{"formula": "hydroxyl-covered monoclinic ZrO2(-111) with a bridging OH density of 4.5 × 10¹⁴ cm⁻²", "case": "C atom (in C3H9Si; bonded to 3 H and Si; one of 3 alike) of the adsorbed product of the step O-H* + SiMe3(NMe2) → O-SiMe3* + HNMe2, at a coverage of 0.75/nm²", "xc": "HSE06 ΔSCF on r²SCAN+rVV10 geometries", "remark": "not checked against measurements; the product may have lower forms", "EB(C 1s) − EB(C 1s of C bonded to 3 H and one Si in SiMe3(NMe2) gas) [eV]": -0.77}
{"formula": "sublimation Zn2(C14H25N2Si)2(Me)2(s) → Zn2(C14H25N2Si)2(Me)2(g) (C14H25N2Si has SMILES CC(C)C(C)(C)[Si](C)(C)[N-]Cc1ccccn1)", "case": "molecular solid, P21/c, 2 f.u. per primitive cell", "xc": "r²SCAN+rVV10//rev-vdW-DF2", "remark": "the same calculation in rev-vdW-DF2 missed its lab check on differences between like compounds", "ΔE_sub (static, no vibrations) [kJ mol⁻¹]": 213.2, "latent heat of sublimation at 298 K, estimated by subtracting 2RT from the static energy [kJ mol⁻¹]": 208.2}
{"formula": "amorphous InGaZnO_x (In/Ga/Zn molar ratio 2/1/1)", "case": "O atom (bonded to 1 In, 1 Ga and 1 Zn; to 1 In, 2 Ga and 1 Zn without the defect; 2.71 Å from the defect) at an O vacancy holding one H (charge +1; as H on metal; the missing O was bonded to 1 In, 1 Ga and 1 Zn; nearest metals Zn at 1.7 Å, In at 2.1 Å, Ga at 2.5 Å, Ga at 3.0 Å and Zn at 3.6 Å)", "xc": "r2SCAN", "remark": "such values missed their lab check; a learned potential made the glass; includes a lasting rearrangement of the glass", "NQCC C_Q for ¹⁷O [MHz]": 5.84, "quadrupolar asymmetry parameter ηQ": 0.53}
{"formula": "beta-gallium(III) oxide", "sg": "C2/m", "case": "lithium–nitrogen complex (Li_Ga–N_O), lowest formation energy configuration for each q", "xc": "r2SCAN", "remark": "the supercell may bias an open shell's anisotropy; not checked against measurements", "strain derivative of the defect formation energy, dE_f/dε, for biaxial tension in the (001) plane, q = +2, EF at the VBM [meV/%]": -127, "slope of defect formation energy vs. tensile strain, uniaxial stress along [100], charge +2, Fermi level at the valence band edge [meV/%]": -57}
{"formula": "pyrochlore bismuth iridate", "case": "DFT-r2SCAN optimised crystal structure", "xc": "r²SCAN + Boltzmann transport with a constant mean free path", "remark": "this method missed its lab check", "Hall carrier density at 295 K from the absolute value of the average Hall coefficient [×10²² cm⁻³]": 1.39, "295 K Hall mobility per nm of MFP [cm² V⁻¹ s⁻¹]": 1.98}
{"formula": "amorphous SiO2 with a methylated surface, used as a model of SiOCH, having 2.8 Si-CH3 and 1.4 OH per square nanometer", "case": "butanal adsorbed, surface cell area 1.45 nm², p = 10 Pa", "xc": "transition-state theory on rev-vdW-DF2//r²SCAN+rVV10", "remark": "not checked against measurements; one patch of a glass that a learned potential made; the slab may have a lower form", "log10 of the fractional coverage of physisorbed or chemisorbed intact molecules in equilibrium with the gas at 250 °C, not counting reactions": -6.3}
{"formula": "β-Si3N4(0001) with 6.0 NH2 and 6.0 NH per nm²", "case": "etch step (*N)2(*NH)SiBr + HF(g) + H2O(g) → (*N)2SiBrF···*NH2 + H2O(g) (HF adding across the Si-N back bond (to *NH), with H2O as the proton's relay), 1.50 nm² cell", "xc": "HSE06-D3(BJ)//r²SCAN+rVV10 with a CCSD(T) cluster correction", "remark": "r2SCAN+rVV10 missed its lab check on barriers", "energy barrier from the adsorbed reactants to the transition state [eV]": 1.77, "ETS (relative to separated reactants) [eV]": 0.73}
{"formula": "O3 on a Ge(100)-(2×1) slab whose dimers each hold one OH and one H, with all OH on the same side of the row", "case": "adsorbed without dissociation, 0.78/nm²", "xc": "r²SCAN+rVV10", "remark": "not checked against measurements; at best metastable, as a reacted form is lower in r2SCAN+rVV10; a bond of the surface opens", "electronic adsorption energy ΔE_ads, exothermic negative [eV]": -1.34}